Computed values

- CaPd2Si2 (space group Fmmm): DFT-PBEsol unit-cell edge length a 5.883 Å, length of lattice vector b 5.899 Å, cell length c 9.844 Å, density 6.010 g/cm³, nearest-neighbor distance averaged over all atoms 2.564 Å, Pd–neighbour distance averaged over the 4 closest atoms 2.438 Å
- Ga3AlN4 (space group Pm): DFT-PBEsol unit-cell edge length a 5.141 Å, length of lattice vector b 3.164 Å, cell length c 5.477 Å, density 5.446 g/cm³, nearest-neighbor distance averaged over all atoms 1.918 Å, cell angle beta (conventional cell) 90.04 deg
- Mg3ZnF8 (space group Pmmm), Ag substituting for Mg (site 3 of 3), 1 in 9: DFT-PBE unit-cell edge length a 3.175 Å, length of lattice vector b 6.705 Å, cell length c 6.702 Å, average distance from the dopant site to its 6 nearest neighbors 2.215 Å, ΔV/V (per-atom volumes) 2.699 %
- TaNbP2 (space group Cm): DFT (r2SCAN) unit-cell edge length a 15.18 Å, length of lattice vector b 3.329 Å, cell length c 10.00 Å
- GeSi6C (space group Pm), Sb substituting for Ge, 1 in 4: DFT-PBEsol unit-cell edge length a 6.062 Å, length of lattice vector b 3.666 Å, cell length c 6.429 Å, mean shortest interatomic distance from the doping site 2.224 Å, ΔV/V (per-atom volumes) 1.584 %
- alpha-MnS: DFT-PBE (remark: not the ground state) unit-cell edge length a 5.105 Å; vs experiment: a = 5.223 Å (rock salt)
- PdTeSe (space group P3m1), I substituting for Se, 1 in 9: DFT (r2SCAN) unit-cell edge length a 3.937 Å, cell length c 5.207 Å, average distance from the dopant site to its 3 nearest neighbors 2.772 Å, ΔV/V (per-atom volumes) 3.719 %
- LiAlO2 (space group P41212), Mg substituting for Li, 25% Mg: DFT-PBEsol unit-cell edge length a 5.278 Å, cell length c 6.364 Å, average distance from the dopant site to its 4 nearest neighbors 2.038 Å, ΔV/V (per-atom volumes) 5.954 %